Computed values

When Sr2SnPbSi (Pm) (-2.4% biaxial strain in the (010) plane) is calculated with DFT (r2SCAN), the calculated energy gap is 0.00 eV.

When VRhSb (vanadium rhodium antimonide) (F$\bar{4}$3m) (external pressure of 7.5 GPa) is calculated with DFT (LDA), the calculated energy gap is 0.00 eV.

We ran hybrid DFT (HSE06) on CdSe (cadmium selenide) (R3m) and found that its calculated energy gap is 1.52 eV. Experiment gives CdSe (α, P63mc) a band gap of 1.74 eV (298 K).

When ScPt3Al2 (P4/mmm) (on the lattice of ScIr3Al2) is calculated with hybrid DFT (HSE06), the calculated energy gap is 0.00 eV.